Computed values

Formula & Symmetry & System & experiment & Method & Result \\
\hline
AgHF₂ & R3̄m & - & - & PBEsol & density 4.413 g/cm³; mean distance to the nearest neighbour 1.470 Å; lattice constant a 3.691 Å; mean distance from the Ag site to its 6 nearest neighbours 2.444 Å \\
C15 CaAl2 & Fd-3m & - & density 2.405 g/cm³ (X-ray density), a = 8.04 Å (C15 (Cu2Mg type), diffraction) & r2SCAN & density 2.458 g/cm³; mean distance to the nearest neighbour 2.984 Å; lattice constant a 7.980 Å; mean distance from the Al site to its 6 nearest neighbours 2.821 Å \\
YSc₂Al₃N₆ & C2/m & - & - & PBEsol & density 4.489 g/cm³; lattice constant a 9.804 Å; lattice constant b 4.408 Å \\
Pt4S3Se3Te2 & Pm & - & - & PBE+D3(BJ) & density 9.205 g/cm³; mean distance to the nearest neighbour 2.448 Å; lattice constant a 7.036 Å; lattice constant b 3.744 Å; lattice constant c 9.374 Å; β of the conventional cell 90.97 ° \\
tetragonal WO₃ & P4/nmm & under 8 GPa & WO3 (P21/c) at ambient pressure: density 7.16 g/cm³ & r2SCAN & density 7.153 g/cm³; mean distance to the nearest neighbour 1.821 Å; shortest distance from W to another atom 1.759 Å \\
chalcopyrite CuInSe2 & I-42d & - & density 5.77 g/cm³ (chalcopyrite), a = 5.785, c = 11.57 Å (chalcopyrite, 298 K) & PBE & density 5.481 g/cm³; mean distance to the nearest neighbour 2.500 Å; lattice constant a 5.872 Å; lattice constant c 11.82 Å; mean distance from the Se site to its 4 nearest neighbours 2.553 Å \\
CsCl-type VFe & - & - & a = 2.91 Å (CsCl type) & PBEsol & density 7.755 g/cm³; mean distance to the nearest neighbour 2.458 Å; lattice constant a 2.838 Å; mean distance from the Fe site to its 8 nearest neighbours 2.458 Å \\
HfTi3Si4 & Pmmm & - & - & PBEsol & density 6.046 g/cm³; mean distance to the nearest neighbour 2.632 Å; lattice constant a 3.687 Å; lattice constant b 4.246 Å; lattice constant c 7.623 Å; mean distance from the Hf site to its 12 nearest neighbours 2.797 Å \\